Computed values

ωB97X-D3(BJ) predicts that the transition state of the gas-phase ligand exchange MoO2I2 + SiH3N(CH3)2 → MoO2(N(CH3)2)I + SiH3I (singlet path) has a magnitude of the imaginary frequency of 92 cm-1 and a total Hirshfeld charge on the first reactant's atoms of 0.00 e.
ωB97M-V//ωB97X-D3(BJ) gives the reaction SnHBr2⁺(g) → SnHBr(g) + Br⁺(g) (remark: not checked against measurements) a dissociation energy at 0 K of 5.62 eV.
DFT-r2SCAN predicts that a Zn atom (bonded to 3 O; to 4 O without the defect; 1.92 Å from the defect) at an O vacancy (charge 0; the missing O was bonded to 4 Zn; nearest metals Zn at 1.6 Å, Zn at 1.7 Å, Zn at 1.7 Å, Zn at 1.9 Å and Zn at 3.7 Å) in gallium zinc oxide (amorphous, 1 Ga per 5 Zn) (remark: not checked against measurements; a learned potential made the glass; with the core hole its sign may differ) has an initial-state Zn 1s binding-energy shift (relative to its element's mean in the defect-free film) of 0.99 eV and an initial-state Zn 1s binding-energy shift (relative to the same atom without the defect) of 0.88 eV.
r2SCAN on r2SCAN+rVV10 geometries gives a freestanding (111)-oriented film of cubic HfO2 (P-43m, 5 cation layers thick) (with 2 × (O replaced by NH) on each face per 44 Å² cell) (remark: not checked against measurements; the film left that phase as it relaxed, and what it became depends on the search) an excess energy per surface area (mean of both faces, relative to the crystal and free NH3 and H2O at 0 K) of 1.865 J/m² and an energy relative to the bulk monoclinic (P21/c) phase and free NH3 and H2O at 0 K of 693.2 meV per cation.